According to r2SCAN meta-GGA, RhV2Se4 (C2/m) has a density of 6.60 g/cm³, an energy above competing phases of 42 meV/atom, a cohesive energy of 4.38 eV/atom and a states at Fermi level of 0.44 per eV per atom. At the r²SCAN+rVV10 level, Mg6NiTe2 (No. 189) shows a density of 3.86 g/cm³, an energy above competing phases of 118 meV/atom, a cohesive energy of 2.69 eV/atom and a states at Fermi level of 0.38 per eV per atom. At the r2SCAN meta-GGA level, chalcopyrite cadmium tin phosphide (No. 122) shows a density of 4.77 g/cm³, an energy above competing phases of -26 meV/atom and a cohesive energy of 2.95 eV/atom. Experimentally, it has a density of 4.85 g/cm³ (chalcopyrite, 298 K, X-ray). At the r²SCAN+rVV10 level, GeSi3Te4 (No. 160) shows a density of 5.43 g/cm³, an energy above competing phases of 251 meV/atom and a cohesive energy of 3.40 eV/atom. According to r2SCAN meta-GGA, olivine-type Cd2GeO4 (Pnma) has a density of 6.24 g/cm³, an energy above competing phases of -33 meV/atom and a cohesive energy of 4.05 eV/atom. Experiment gives it a density of 6.4 g/cm³ (olivine, direct density measurement). According to r²SCAN+U, double perovskite LiLa2NbO6 has a density of 6.10 g/cm³ and an energy above competing phases of 5 meV/atom. At the r²SCAN+rVV10 level, CuAlSeS (No. 9) shows a density of 4.25 g/cm³, an energy above competing phases of 5 meV/atom and a cohesive energy of 4.26 eV/atom. According to r2SCAN meta-GGA, Dy2MgS4 (Fd-3m) has a density of 4.60 g/cm³ and an energy above competing phases of 12 meV/atom. Experimentally, Dy2MgS4 (MnY2S4 type, Cmc21) has a density of 5.26 g/cm³ (X-ray). At the r2SCAN meta-GGA level, V5Mo (No. 164) shows a density of 7.05 g/cm³, an energy above competing phases of 3 meV/atom, a cohesive energy of 4.89 eV/atom and a states at Fermi level of 1.12 per eV per atom. At the r²SCAN+rVV10 level, CuGa3As2Te2 (No. 115) shows a density of 5.71 g/cm³, an energy above competing phases of 16 meV/atom and a cohesive energy of 3.41 eV/atom. According to r²SCAN+rVV10, CoSeBr (No. 59) has a density of 5.76 g/cm³, a cohesive energy of 3.46 eV/atom and a states at Fermi level of 0.176 per eV per atom. According to r²SCAN+rVV10, Cu2MgSiTe3S (No. 8) has a density of 4.97 g/cm³, an energy above competing phases of 88 meV/atom and a cohesive energy of 3.59 eV/atom. At the r²SCAN+rVV10 level, Bi3Te2Se2 (No. 12) shows a density of 7.50 g/cm³, an energy above competing phases of 75 meV/atom, a cohesive energy of 2.83 eV/atom and a states at Fermi level of 0.41 per eV per atom. At the r2SCAN meta-GGA level, CoNi4H (R-3m) shows a density of 8.94 g/cm³, an energy above competing phases of 33 meV/atom, a cohesive energy of 4.26 eV/atom and a states at Fermi level of 0.82 per eV per atom. According to r2SCAN meta-GGA, MgZn4O5 (No. 156) has a density of 5.14 g/cm³, an energy above competing phases of 22 meV/atom and a cohesive energy of 4.06 eV/atom. According to r²SCAN+rVV10, RhBi2 (No. 14) has a density of 11.81 g/cm³, an energy above competing phases of -49 meV/atom, a cohesive energy of 3.87 eV/atom and a states at Fermi level of 0.16 per eV per atom. When it is measured, the density is 12.06 g/cm³ (α, powder, 293 K, annealed at 250 C, immersion in CCl4). According to r2SCAN meta-GGA, LaNiZn11 (C2/m) has a density of 7.64 g/cm³, an energy above competing phases of 63 meV/atom, a cohesive energy of 2.15 eV/atom and a states at Fermi level of 0.35 per eV per atom. According to r²SCAN+rVV10, Sr3Pt3Zn (No. 63) has a density of 8.99 g/cm³, an energy above competing phases of 2 meV/atom, a cohesive energy of 4.49 eV/atom and a states at Fermi level of 0.39 per eV per atom. At the r2SCAN meta-GGA level, ZnSnSb2 (I-42d) shows a density of 5.63 g/cm³, an energy above competing phases of -38 meV/atom and a cohesive energy of 2.57 eV/atom. Experiment gives ZnSnSb2 (I-42d) a density of 5.752 g/cm³ (chalcopyrite, X-ray). According to r²SCAN+rVV10, ZrTi2Bi (No. 131) has a density of 8.16 g/cm³, an energy above competing phases of 140 meV/atom, a cohesive energy of 4.79 eV/atom and a states at Fermi level of 1.05 per eV per atom. According to r2SCAN meta-GGA, PuNiC2 (Amm2) has a density of 10.69 g/cm³, an energy above competing phases of -12 meV/atom, a cohesive energy of 6.01 eV/atom and a states at Fermi level of 0.46 per eV per atom. According to r2SCAN meta-GGA, CaCuAs2 (No. 62) has a density of 5.28 g/cm³, an energy above competing phases of 28 meV/atom, a cohesive energy of 3.61 eV/atom and a states at Fermi level of 0.50 per eV per atom. At the r2SCAN meta-GGA level, Sr2BeSi2O7 (P-421m) shows a density of 3.90 g/cm³, an energy above competing phases of 1 meV/atom and a cohesive energy of 6.25 eV/atom. According to r²SCAN+rVV10, Ir7Pt (No. 166) has a density of 22.51 g/cm³, an energy above competing phases of 18 meV/atom, a cohesive energy of 7.39 eV/atom and a states at Fermi level of 0.99 per eV per atom.